Sr3MgFe2O9 (P-3m1) (-4.5% biaxial strain in the (0001) plane, other dimensions held) was studied in PBEsol, where its magnetic moment equals 0.00 Bohr magnetons per atom.
Within PBEsol, trigonal Hf2PdNi3Al2 (P3m1, no. 156) (-0.5% uniaxial strain parallel to [11-20]) is found to have a density of electronic states g(E) within roughly 0.2 eV on either side of the Fermi level of 0.598 states/eV per atom, an energy relative to the unstrained structure of 0.244 meV per atom and a uniaxial normal stress (compression negative) of -0.929 GPa.
tetragonal CrPt7 (I4/mmm, no. 139) (+3% uniaxial strain parallel to [001]) was studied in revTPSS, where its magnetic moment equals 0.35 Bohr magnetons per atom.
Within GFN1-xTB (tight binding), 21H-carborundum (P3m1, no. 156) ((0001) in-plane biaxial strain of +1%) is found to have a direction-averaged hole mass mh (harmonic mean) of 0.854 m0. Experiment gives SiC (6H, P63mc) a hole mass of 1 m_e (p-type, Hall measurements).
tetragonal LaNb2Al4 (I4/mmm, no. 139) was studied in PBEsol, where its density of electronic states g(E) within roughly 0.2 eV on either side of the Fermi level equals 0.799 states/eV per atom, its Hill-averaged shear modulus GH equals 57.46 GPa, its Young's modulus (Voigt–Reuss–Hill average) equals 146.4 GPa, its elastic modulus C11 equals 191.6 GPa, its elastic modulus C12 equals 78.53 GPa and its elastic modulus C13 equals 70.20 GPa.
Within r²SCAN, CuAu-type copper indium disulfide (+1% uniaxial strain parallel to [110]) is found to have a median optical transition energy of 4.517 eV, an energy relative to the unstrained structure of 0.254 meV per atom and a uniaxial normal stress (compression negative) of 0.448 GPa.
rhombohedral triiron carbide (Fe3C) (R-3c, no. 167) (↑↑↓) was studied in OFR2, where its magnetic moment equals 0.44 Bohr magnetons per atom. Measurements on Fe3C (cementite, Pnma) find a saturation moment per atom of 1.2 μB (291 K, average per Fe atom at 18 C).
tetragonal BeCu2GeO4 (I-4, no. 82) was studied in HSE06 (remark: doubtful), where its calculated Eg^dir equals 1.502 eV.
Within DD-RSH-CAM, orthorhombic bismuth tungsten oxide (Bi2WO6) (Aea2, no. 41) ((100) in-plane biaxial strain of -2%) is found to have a calculated E_gap of 3.93 eV.
tetragonal Be2Mg3SSe4 (I-4m2, no. 119) was studied in PBEsol (remark: doubtful), where its direction-averaged hole mass mh (harmonic mean) equals 0.550 m0.
cubic Fe13Ge3 (Pm-3m, no. 221) ((001) in-plane biaxial strain of -0.75%) was studied in HSE06, where its magnetic moment equals 2.20 Bohr magnetons per atom.
BaBiSbO6 (P312) (on the lattice of BaBiAsO6) was studied in PBEsol, where its K0 equals 117 GPa.
CdSnGeO5 (C2/c) was studied in PBEsol, where its formation energy from the elements equals -1.58 eV atom⁻¹.
tetragonal Nb2MnFeIr2Al2 (P-4m2, no. 115) was studied in r²SCAN, where its average volume per atom equals 14.8 Å3/atom.
Within PBEsol, trigonal UBi2O6 (P-3m1, no. 164) ((0001) plane strained biaxially by +3%, remaining dimensions unchanged) is found to have a static k value of 66.4.
Within PET-OMat-S (machine-learned potential), Hg4SnSe2Te3 (R-3m) (remark: without LO-TO splitting) is found to have a highest Γ-point phonon frequency of 124 cm⁻¹.
Co6Li2CdSi3 (Cmmm) was studied in HISS (remark: doubtful: a missing or small moment may come from starting with too little spin, or none), where its density of electronic states g(E) within roughly 0.4 eV on either side of the Fermi level equals 0.200 states/eV per atom.
Within PET-OMat-S+D3(BJ) (machine-learned potential), InGa3Al3As7 (R3m) (-1.5% biaxial strain in the (0001) plane) is found to have an energy relative to the unstrained structure of 5.022 meV per atom and a mean in-plane stress σ∥ (positive = tensile) of -2.301 GPa.
Within rev-vdW-DF2, monoclinic KHSe (P21/m, no. 11) (at the lattice parameters of RbHSe) is found to have a calculated E_gap of 2.36 eV.
Within HSE06+D3, triclinic C6Al2Cl10N2S4 (P-1, no. 2) (under 0.5 GPa) is found to have a maximum distance from Cl to its first-shell neighbors of 2.167 Å and a (V − V0)/V0 of -4.965 %.
Within MACE-MPA-0 (machine-learned potential), monoclinic Cu2GaAlS4 (C2, no. 5) is found to have an energy relative to the ordered I-42m structure of -15.19 meV per atom.
Within PBEsol, tetragonal Hf2ZrGe2 (P4/mbm, no. 127) is found to have a density of electronic states g(E) within roughly 0.2 eV on either side of the Fermi level of 0.718 states/eV per atom, a Hill-averaged shear modulus GH of 90.65 GPa, a Young's modulus (Voigt–Reuss–Hill average) of 223.5 GPa, an elastic modulus C11 of 278.1 GPa, an elastic modulus C12 of 67.33 GPa and an elastic modulus C13 of 90.49 GPa.
Within vdW-DF3-opt1, tetragonal LaCu4Sn2 (I4/mcm, no. 140) is found to have a density of electronic states g(E) within roughly 0.4 eV on either side of the Fermi level of 0.288 states/eV per atom.
Within PBEsol, NiMoF6 (R-3) (+1.2% uniaxial strain along [0001]) is found to have a largest local magnetic moment (spin contribution) of 1.515 μB, an energy relative to the unstrained structure of 0.333 meV per atom and a uniaxial normal stress (compression negative) of 0.718 GPa.